- monoclinic zirconium oxide, Cd_Zr defect, charge -1, spin 1/2, about C1 symmetry, nucleus: Zr with 7 O at 1.99 to 2.32 Å, 4.71 Å from the atom with the most spin: DD-PBE0 on HSE06 geometries (remark: this charge is never the stable one; the isotropic part lacks core polarization) axial ⁹¹Zr hyperfine coupling b (A∥ = a + 2b) -1.15 MHz
- ordered Hf0.5Zr0.5O2 [Pc], (Va_O + La_Hf) complex, polar orthorhombic phase, Hf and Zr in alternate (001) planes, charge +2, spin 1/2, on the O site with 2 Hf and 1 Zr at a mean 2.11 Å, about C1 symmetry, nucleus: Zr with 7 O at 2.03 to 2.28 Å, 2.28 Å from the atom with the most spin: r²SCAN on HSE06 geometries (remark: the defect's images may have set the spin's place; the isotropic part lacks core polarization; in a test radical the isotropic part was over 25% off the all-electron value) axial ⁹¹Zr hyperfine coupling b (A∥ = a + 2b) -0.56 MHz